Computed values

A sheet of InSe (+1.2% in-plane uniaxial strain perpendicular to the shortest lattice vector) was studied in DFT-PBEsol, where its calculated smallest direct gap equals 1.448 eV. CaZnF4 in P4/mmm was studied in GW (G₀W₀@PBE), where its calculated smallest direct gap equals 7.363 eV.